- FeTe2 [C2/m]: r²SCAN+rVV10 net magnetic moment 0.0 μB/atom
- Sr9La6Al6Tc4O35 [Immm]: r²SCAN net magnetic moment 0.0 μB/atom
- orthorhombic LaHfSbO6 [Pna2_1, No. 33]: r²SCAN+rVV10 formation energy -3.1 eV/atom
- tetragonal AgCd2(PO4)2 [I4cm, No. 108]: r²SCAN shear modulus 12 GPa, Young's modulus 34 GPa
- tetragonal SrLaAlO4 [I4mm, No. 107]: r²SCAN net magnetic moment 0.0 μB/atom
- monoclinic NiPdAu3 [Cm, No. 8]: GGA-PBEsol computed band gap 0.0 eV
- ReTeS [F-43m]: r²SCAN+rVV10 computed band gap 0.3 eV
- tetragonal Na2CoP2O7 [P-42_1m, No. 113]: r²SCAN+U+rVV10 largest atomic moment 2.52 μB, magnetisation 0.00 T, lead of parallel spins over the best other order -5 meV per magnetic atom
- tetragonal Mg3IrO5 [P-42_1m, No. 113]: r²SCAN (remark: the magnetic order is undecided) net magnetic moment 0.0 μB/atom
- tetragonal Zr4MnSi [P4/mcc, No. 124], (221) facet: r²SCAN surface energy 2.0 J/m2
- trigonal CsTl2Fe3O6 [P321, No. 150]: r²SCAN+rVV10 bulk modulus 65 GPa
- AlTi2O4 [Fd-3m]: r²SCAN+U lead of the best altermagnetic order over the best other -11.2 meV per magnetic atom
- hexagonal Cs2SrSnI6 [P6_3/mmc, No. 194]: r²SCAN formation energy -1.4 eV/atom
- triclinic FeCN4H7S [P-1, No. 2]: r²SCAN+rVV10 volume 10 Å³/atom
- half-Heusler YNiSb: the RPA on a second structure type (on r²SCAN's orbitals) relative energy of the ZrBeSi-type form by the RPA 95 meV per atom
- Nb6Mn6Si4BAs [P-62m]: r²SCAN formation energy -0.6 eV/atom